- (010) Sc2Pt3Si2 surface in No. 55, 8.7 Å thick: vdW-DF-cx mean density of states in a window of roughly ±0.2 eV centred on E_F 0.497 states/eV per atom
- PtCuAl4 in No. 97: revPBE (remark: doubtful) mean density of states in a window of roughly ±0.2 eV centred on E_F 0.391 states/eV per atom
- (110) TiFeB2 surface in No. 31, 8.0 Å thick: r²SCAN (remark: not the ground state) mean density of states in a window of roughly ±0.2 eV centred on E_F 0.437 states/eV per atom, spin polarization near E_F 13.14 %, maximum atom-resolved spin moment 1.945 μB
- (100) orthorhombic palladium monosilicide surface, 5.6 Å thick: GGA-PBE mean density of states in a window of roughly ±0.2 eV centred on E_F 0.444 states/eV per atom